lithium magnesium iridium hydride LiMgIrH$_{6}$ (space group P-31c); r2SCAN; formation enthalpy -0.39 eV/atom
FeSi-type CoSi; PBEsol; formation enthalpy -0.73 eV/atom [lab value: formation enthalpy = -0.52 eV/atom (298 K)]
hexagonal BaZrSe3 (space group P63/mmc); r²SCAN+rVV10; formation enthalpy -1.89 eV/atom
ScGeNbO$_{6}$ (space group Pbcn); r2SCAN; formation enthalpy -2.79 eV/atom
GeV2Se5 (space group Pm); r²SCAN+rVV10; formation enthalpy -0.71 eV/atom
WMn (space group Pm-3m); r2SCAN; formation enthalpy 0.27 eV/atom
Ag2TeO2 (space group P-3m1); r²SCAN+rVV10; formation enthalpy -0.43 eV/atom
chromium silicide Cr$_{2}$Si (space group Pmmn); r²SCAN+rVV10; formation enthalpy -0.16 eV/atom
magnesium niobium vanadium oxide MgNb$_{2}$V$_{2}$O$_{8}$ (space group P2$_{1}$2$_{1}$2); r²SCAN+U; formation enthalpy -2.73 eV/atom
Cu2Hg2SnO5 (space group P1); r²SCAN+rVV10; formation enthalpy -0.94 eV/atom
FeCoRhSbAs4 (space group P63mc); r²SCAN+rVV10; formation enthalpy -0.03 eV/atom
thorium vanadium oxide ThVO$_{4}$ (space group I4$_{1}$/amd); r2SCAN; formation enthalpy -3.37 eV/atom